Calculated properties

ScAuO3 in Cmmm by r2SCAN shifted to the HSE06 gap => refractive index at 589 nm (along a) 2.21, refractive index at 589 nm (along b) 2.78, refractive index at 589 nm (along c) 2.63
CoFeMg2La6 in R3m by r2SCAN => magnetic moment 0.0 μB per atom
YCrO4 in P21/c by r2SCAN+U => mean spins with what they induce (Cr) 1 μB
Pt3Y2La2 in I213 by r2SCAN => permittivity at 633 nm (ε1) -10, permittivity at 633 nm (ε2) 17
C12H14Cl2N2O2 in C2/c by r2SCAN+rVV10 => field gradient Vzz (O) -14.0 ×10²¹ V/m², field gradient's asymmetry (O) 0.44, quadrupole coupling size (O) 8.66 MHz, highest NQR line (O) 2.51 MHz, field gradient Vzz (N) -6.61 ×10²¹ V/m², field gradient's asymmetry (N) 0.43
La3Ge3Si in Imm2 by r2SCAN => interband ε2 (0.5 eV) 43, interband ε2 (0.75 eV) 29, interband ε2 (1 eV) 29, interband ε2 (1.25 eV) 27, interband ε2 (1.5 eV) 20, interband ε2 (2 eV) 14
PdMgSr3O6 in R-3c by r2SCAN => elastic constant (C11) 210 GPa, elastic constant (C12) 77.7 GPa, elastic constant (C13) 58.9 GPa, elastic constant (C33) 255 GPa, elastic constant (C44) 61.2 GPa, elastic constant (C14) 6.7 GPa
Al5Co6Cr in Cmmm by r2SCAN => electrons per atom (filled shells, Cr 3d) 5.1, band centre from the Fermi level (filled shells, Cr 3d) -1.98 eV, electrons per atom (filled shells, Co 3d) 8.0, band centre from the Fermi level (filled shells, Co 3d) -1.90 eV, electrons per atom (filled shells, Al 3p) 2.4, band centre from the Fermi level (filled shells, Al 3p) -4.14 eV
ZnIrSr2 in R3m by r2SCAN+rVV10 => field gradient Vzz (Zn) 9.12 ×10²¹ V/m², field gradient's asymmetry (Zn) 0.00, quadrupole coupling size (Zn) 26.9 MHz, highest NQR line (Zn) 8.07 MHz
CeBa2S4 in Pbam by r2SCAN+rVV10 => electron density of states mass 37 m_e, effective density of conduction states at 300 K 5.5e+21 per cm³, distance to the next conduction band 0.00 eV, hole mass 3.1 m_e, hole density of states mass 4.0 m_e, effective density of valence states at 300 K 2e+20 per cm³
Fe3V3C in Fd-3m by r2SCAN with spin–orbit coupling => spin magnetisation 0.67 T
BeHg3S4 in I-42m by r2SCAN => electron density of states mass 0.11 m_e, effective density of conduction states at 300 K 9.6e+17 per cm³, distance to the next conduction band 2.07 eV, hole mass 0.72 m_e, hole density of states mass 1.3 m_e, effective density of valence states at 300 K 3.6e+19 per cm³